amorphous InGaZnO4 of low density (5.24 g/cm³), In atom (bonded to 6 O; 3.91 Å from the defect) at an O vacancy (charge 0; the missing O was bonded to 1 In, 1 Ga and 2 Zn; nearest metals Ga at 1.5 Å, In at 1.9 Å, Zn at 2.4 Å, Zn at 2.5 Å and Zn at 3.6 Å)
functional: r2SCAN
remark: such values missed their lab check, which had only other elements; a learned potential made the glass
quadrupole coupling C_Q of ¹¹⁵In: -260 MHz
field-gradient asymmetry η: 0.78

α-cristobalite SiO2(101) with 4.9 single silanols per nm², etch step (*O)3Si(OH) + HF(g) → (*O)3SiF + H2O(g) (HF replacing OH), 1.63 nm² cell
functional: rev-vdW-DF2//r2SCAN+rVV10
remark: r2SCAN+rVV10 missed its lab check on barriers
activation barrier (from the adsorbed state): 1.18 eV
transition-state energy (relative to the separated reactants): 0.55 eV
reverse barrier (from the adsorbed products): 1.08 eV